1. MnPd4Au3 (space group #139): r2SCAN density 13.99 g/cm³, energy above competing phases 16 meV/atom, cohesive energy 3.98 eV/atom, states at Fermi level 0.38 per eV per atom
2. 9R-BaGeO3: r2SCAN density 6.56 g/cm³, energy above competing phases 92 meV/atom, cohesive energy 5.30 eV/atom [lab value: BaGeO3 (hexagonal): density = 4.73 g/cm³]
3. LiSc5Cd6 (space group Immm): r2SCAN density 5.89 g/cm³, energy above competing phases 11 meV/atom, cohesive energy 2.65 eV/atom, states at Fermi level 0.72 per eV per atom
4. Li2Ca6Zn (space group #69): r2SCAN density 1.76 g/cm³, energy above competing phases 24 meV/atom, cohesive energy 1.95 eV/atom, states at Fermi level 0.99 per eV per atom
5. BaLa2O2 (space group #139): r2SCAN density 4.33 g/cm³, energy above competing phases 15 meV/atom, cohesive energy 5.55 eV/atom, states at Fermi level 0.23 per eV per atom
6. Sr5Nb4O15 (space group P-3c1): r2SCAN density 5.45 g/cm³, energy above competing phases -20 meV/atom, cohesive energy 6.44 eV/atom [lab value: Sr5Nb4O15 (phase not stated): density = 5.49 g/cm³ (from XRD lattice parameters)]
7. orthorhombic YP5O14: r2SCAN density 3.11 g/cm³, energy above competing phases -20 meV/atom, cohesive energy 5.58 eV/atom
8. HfZr5N4 (space group C2/m): r2SCAN density 7.93 g/cm³, energy above competing phases 52 meV/atom, cohesive energy 6.97 eV/atom, states at Fermi level 0.49 per eV per atom
9. HfNi12Zn3 (space group #123): r2SCAN density 9.80 g/cm³, energy above competing phases 23 meV/atom, cohesive energy 4.36 eV/atom, states at Fermi level 0.63 per eV per atom
10. Sc4C2As (space group Cmcm): PBEsol density 4.23 g/cm³, energy above competing phases -11 meV/atom, states at Fermi level 0.39 per eV per atom
11. AgGaTeS (space group #9): r2SCAN+rVV10 density 5.53 g/cm³, energy above competing phases 27 meV/atom, cohesive energy 3.38 eV/atom
12. DyNiGa4 (space group Cmcm): r2SCAN density 8.29 g/cm³, energy above competing phases -1 meV/atom, states at Fermi level 0.30 per eV per atom